{"compound": "Fe14CoCd", "space_group": "Cmmm, No. 65", "system": "+1.2% biaxial strain in the (001) plane", "method": "r2SCAN", "remark": "doubtful", "elastic strain energy [meV per atom]": 3.130}
{"compound": "WMo6", "space_group": "C2/m, No. 12", "system": "-0.8% biaxial strain in the (001) plane", "method": "PET-OMat-S (machine-learned potential)", "elastic strain energy [meV per atom]": 2.475, "average of the two in-plane principal stresses (tension taken as positive) [GPa]": -3.157}